First-principles data

(101)-oriented alpha-cristobalite SiO₂ with 4.9 Q3 Si-OH surface sites per nm², band of the bend of CH bonded to two C and Ru (mixed with the C-C stretch of CH bonded to two C and Ru; wag of CH2 bonded to two C; the highest in wavenumber of 8 such; 2 modes per cell) at the reacting site after the step Ru(chd)(CO)3 → Ru(chd)(CO)2* + CO (chd = 1,3-cyclohexadiene), 1.6 nm² cell by r2SCAN+rVV10 (remark: not checked against measurements; the product may have lower forms) => infrared intensity per cell for polarization perpendicular to the surface 3.1 km/mol
β-Si₃N₄(0001) functionalized with NH₂ at 6.0/nm² and NH at 6.0/nm², band of the symmetric N-C stretch of CH3 bonded to N (3 modes per cell) at the reacting site after the step N-H* + Hf(NMe2)4 → N-Hf(NMe2)3* + HNMe2, 1.5 nm² cell by r2SCAN+rVV10 (remark: not checked against measurements; the product may have lower forms) => infrared intensity per cell for polarization perpendicular to the surface 11 km/mol
otherwise H-terminated Si(110), band of the twist of SiH2 bonded to Ge and Si (mixed with the rock of SiH3 bonded to Si; one mode per cell) at the reacting site after the step Si2H6(g) → Si2H5* + H* (at two bonded surface atoms (bare Ge and bare Ge)), 1.3 nm² cell by r2SCAN+rVV10 (remark: not checked against measurements; the product may have lower forms) => infrared intensity per cell for polarization perpendicular to the surface 1.2 km/mol
amorphous InGaZnO₄ surface model (OH coverage = 6.9 nm⁻²), band of the bend of OH bonded to two Zn (the highest in wavenumber of 3 such; one mode per cell) at the reacting site before the step O-MoO2Cl* + H2O → O-MoO2(OH)* + HCl (earlier: MoO2Cl2 binds at O-H and loses Cl as HCl), 1.2 nm² cell by DFT (PBEsol) (remark: not checked against measurements; one small patch, and a learned potential made the glass) => infrared intensity per cell for polarization perpendicular to the surface 3.7 km/mol